Calculated properties

With r²SCAN+rVV10, we obtain for one triplet O2 molecule in amorphous GeO2 (at one cell's lowest site, centred 3.22 Å from the nearest atom of the undisturbed glass, closest contact O to O 3.14 Å, at rest) (remark: a learned potential made the glass; the search can miss sites where the gas takes an electron or reacts) a Bader charge of the molecule of -0.01 e, a share of the free molecule's spin that stays on it of 0.99, a bond length in the molecule of 1.224 Å, a largest displacement of an atom of the glass of 0.05 Å and a strain energy of the glass of 0.00 eV.

Calculations on one N2 molecule in Si40O70 model of amorphous SiOₓ with x = 1.75 (most favorable site in one cell, center to nearest glass atom 3.23 Å before insertion, shortest contact after insertion 3.11 Å for N–O, no thermal motion) with r²SCAN+rVV10 (remark: the glass is a bond-switching model) yield a Bader charge of the molecule of -0.01 e, a bond length in the molecule of 1.112 Å, a largest displacement of an atom of the glass of 0.03 Å and a strain energy of the glass of 0.00 eV.